DFT results

crystal & space group & method & result \\
\hline
CoMn2S2Br2 & P-4m2 & r²SCAN+rVV10 & atomic volume 23.7 A^3/atom \\
NpOsZn intermetallic & No. 160 & DFT-PBE & magnetic moment per atom 0.00 Bohr magnetons per atom \\
K2 O4 Te1 & No. 139 & r²SCAN+rVV10 & magnetic moment per atom 0.00 Bohr magnetons per atom \\
Br1 Cl1 Mn1 & No. 31 & r²SCAN+U+rVV10 & calculated band gap Eg 3.59 eV \\